First-principles data

monoclinic YSb2O4Cl (space group P21/c) / PBE / net spin moment: 0.0 μB per atom
tetragonal BaCaCuMnO5 (space group P4/nmm) / r2SCAN / theoretical band-gap energy: 0.3 eV